Computed values

## the reaction Ru(chd)(CO)3* + O* → Ru(cyclo[CH2CHCHCHCHCH])(CO)3* + OH* on Ru(0001), chd: 1,3-cyclohexadiene
rev-vdW-DF2 results
remark: this method puts whole depositions too far uphill
ΔE_rxn (species adsorbed separately): 0.40 eV

## amorphous Si3N4 substrate covered with NH2 at 4.3 per nm² and NH at 4.3 per nm², etch step (*N)3Si(NH2) + HF(g) + HF(g) → (*N)2SiF(NH2) + *NH + HF(g) (HF breaking the Si-N back bond, with a second HF as the proton's relay), initial d(Si-N) = 1.72, 1.75, 1.77, 1.77 Å at the reacting Si, 1.77 Å bond broken, cell area 1.16 nm²
RPBE//r²SCAN+rVV10 results
remark: not checked against measurements; its edge-sharing tetrahedra may be unusually reactive; one patch of a glass that a learned potential made; one site of one small amorphous model; the surface is metastable, as it has a lower form
relative energy of the separated products (separated reactants = 0): -0.61 eV

## reaction Mo((CH3)3CN)2* → Mo(CH3C(CH2)(CH3)N)((CH3)3CN)* + H* on Mo(110)
RPBE//rev-vdW-DF2 results
remark: this method puts whole depositions too far uphill; a ligand is bound by another atom than usual
ΔE_rxn (species adsorbed separately): -0.53 eV

## loss of one O atom from adsorbed WOCl3 to the W(110) surface, leaving WCl3* and O*
r²SCAN+rVV10//rev-vdW-DF2 results
remark: this method puts whole depositions too far uphill
ΔE_rxn (species adsorbed separately): -0.46 eV

## elementary step CH3C(CH3)NCCH2* + * → CH3C(CH2)NCCH2* + H* on NiSi2(111) with Si termination
r²SCAN+rVV10//rev-vdW-DF2 results
remark: not checked against measurements
ΔE_rxn (species adsorbed separately): -0.05 eV

## clean Cu(111) surface, reaction RuCpEt(CO)2 → Ru(C5H5)(CO)2* + Et* (RuCpEt(CO)2 = dicarbonyl(cyclopentadienyl)(ethyl)ruthenium), supercell area of 0.88 nm²
optB88-vdW//r²SCAN+rVV10 results
remark: not checked against measurements
adsorbed-product state energy with respect to the isolated reactants: -1.15 eV

## the reaction cyclo[CH(SiH3)CHCHCHCH]* → (Cp)* + SiH3* on Si-terminated hexagonal MoSi2(10-11)
RPBE//rev-vdW-DF2 results
remark: not checked against measurements
ΔE_rxn (species adsorbed separately): 0.00 eV

## elementary step TaCl3* → TaCl2* + Cl* on the N-terminated (10-11) surface of ε-phase TaN
rev-vdW-DF2 results
remark: this method puts whole depositions too far uphill
ΔE_rxn (species adsorbed separately): -0.51 eV

## bare Co(0001), reaction Ru(EtCp)2 → Ru(EtCp)* + EtCp* (Ru(EtCp)2 = bis(ethylcyclopentadienyl)ruthenium) at a full inhibitor layer of bis(dimethylamino)dimethylsilane (bound by SiMe2(NMe2)2 → SiC6H17N2* + ½ H2; 0.7 per nm²), 1.47 nm² cell
rev-vdW-DF2//r²SCAN+rVV10 results
remark: not checked against measurements; the inhibitors move aside, over an unknown barrier
adsorbed-product state energy with respect to the isolated reactants: -1.99 eV

## the reaction IrF* → Ir* + F* on Al/Ir-terminated IrAl(110)
optB88-vdW//rev-vdW-DF2 results
remark: this method puts whole depositions too far uphill
ΔE_rxn (species adsorbed separately): 0.06 eV

## a-HfO2 with an OH site density of 6.7 sites/nm², reaction [C6H13S]* + Hf(NMe2)4 → NMe2* + [C6H13S]Hf(NMe2)3 (Hf(NMe2)4 = tetrakis(dimethylamido)hafnium) at a full inhibitor layer of hexanethiol (bound by HexSH + OH* → C6H13S* + H2O; 4.2 per nm²), supercell area of 1.19 nm²
rev-vdW-DF2//r²SCAN+rVV10 results
remark: not checked against measurements; one patch of a glass that a learned potential made; the separated products may be too high
overall energy change of reaction from isolated reactants to isolated products: 1.77 eV

## reaction Mo((CH3)3CN)(NH3)* → Mo((CH3)3CN)(NH2)* + H* on Mo/N-terminated β-Mo2N(001)
RPBE//rev-vdW-DF2 results
remark: this method puts whole depositions too far uphill; the program warned about an electronic state
ΔE_rxn (species adsorbed separately): -1.27 eV

## H–Si(110) (every top-layer Si singly H-terminated), reaction Si-H* + SiHCl3 → Si-SiHCl2* + HCl, supercell area of 1.25 nm²
HSE06-D3(BJ)//r²SCAN+rVV10 results
remark: not checked against measurements
adsorbed-product state energy with respect to the isolated reactants: 0.30 eV
overall energy change of reaction from isolated reactants to isolated products: 0.55 eV
energy of the separated products relative to the separated reactants, with surface annealing: 0.44 eV
gaseous product desorption energy: 0.25 eV

## hydroxylated monoclinic ZrO2(-111), with 4.5 bridging OH per nm², reaction [C4H9S]* + Ru(EtCp)2 → EtCp* + [C4H9S]Ru(EtCp)* (Ru(EtCp)2 = bis(ethylcyclopentadienyl)ruthenium) at a full inhibitor layer of butanethiol (bound by BuSH + OH* → C4H9S* + H2O; 3.0 per nm²), less one molecule per cell,, 1.33 nm² cell
rev-vdW-DF2//r²SCAN+rVV10 results
remark: not checked against measurements
adsorbed-product state energy with respect to the isolated reactants: 0.77 eV

## formation of surface-bound C6H6 and H from adsorbed cyclo[CH2CHCHCHCHCH] on Ni(111)
RPBE//rev-vdW-DF2 results
remark: not checked against measurements
ΔE_rxn (species adsorbed separately): -0.56 eV

## surface reaction COOH(ads) → CO2(ads) + H(ads) on ScSi(010) with mixed Sc/Si termination (c < a < b)
RPBE//rev-vdW-DF2 results
remark: not checked against measurements; the program warned about an electronic state
ΔE_rxn (species adsorbed separately): -0.91 eV

## dissociation of adsorbed Ru(CH3)Cl3 into adsorbed RuCl3 and CH3 on the Al-terminated RuAl(100) surface
r²SCAN+rVV10//rev-vdW-DF2 results
remark: this method puts whole depositions too far uphill; a bond is so stretched that an adsorbate may be little more than its pieces
ΔE_rxn (species adsorbed separately): 0.51 eV

## reaction between Al(CH3)3 and Co(tmeda)Cl2 giving Al(CH3)3Cl and Co(tmeda)Cl on the Al/Co-terminated (110) facet of CoAl (all species adsorbed), tmeda: tetramethylethylenediamine
optB88-vdW//rev-vdW-DF2 results
remark: this method puts whole depositions too far uphill
ΔE_rxn (species adsorbed separately): -0.44 eV

## the reaction CN* → C* + N* on Ir(111)
rev-vdW-DF2 results
remark: not checked against measurements
ΔE_rxn (species adsorbed separately): -0.52 eV

## phosphosilicate glass (PSG) with P:Si = 1:8 (Si32P4O74 model), reaction P-O + NH3 → P-NH2 + H-O of one molecule with one P-O bond, at a representative 1.57 Å P–O bond, attacked P coordinated by 4 O, leaving O by 1 P and 1 Si, P–O–Si angle 134°
r²SCAN+rVV10 results
remark: this method missed its lab check on reaction energies; the glass is a bond-switching model; other bonds change too
product-state energy with the free molecule plus empty glass as the zero of energy (negative = more stable): 0.19 eV

## the reaction Ti(N(CH3)2)2Cl* + AlH(CH3)2Cl* → Ti(N(CH3)2)2(CH3)Cl* + AlH(CH3)Cl* on Al-terminated Al3Ti(110)
rev-vdW-DF2 results
remark: this method puts whole depositions too far uphill
ΔE_rxn (species adsorbed separately): 0.01 eV

## clean GaP(110), reaction N (adatom) + P (top layer) → N (top layer) + P (adatom) (an adatom's exchange into the top layer), 1.25 nm² cell
rev-vdW-DF2//r²SCAN+rVV10 results
remark: not checked against measurements
E_rxn: 0.58 eV
ΔE_rxn, product at the best site found: -0.19 eV

## amorphous SiO2 surface bearing 4.1 OH groups per nm², reaction O-H* + (O)2MoCl3* → (O)3MoCl2* + HCl (later ligand exchange; following O-H* + MoCl5 → O-MoCl4* + HCl and then O-H* + O-MoCl4* → (O)2MoCl3* + HCl; the grafted Mo is bonded to two O of the surface), surface supercell of 1.45 nm²
HSE06-D3(BJ)//r²SCAN+rVV10 with a ωB97M-V cluster correction results
remark: not checked against measurements; one patch of a glass that a learned potential made
ΔE_rxn (separated products): 1.03 eV
energy of reaction to the adsorbed products (desorption not included): 0.91 eV
ΔE_des of the gaseous product: 0.12 eV

## H–O bond scission in OH* to give H* and O* on Al-terminated γ-TiAl(110)
optB88-vdW//rev-vdW-DF2 results
remark: not checked against measurements
ΔE_rxn (species adsorbed separately): -1.43 eV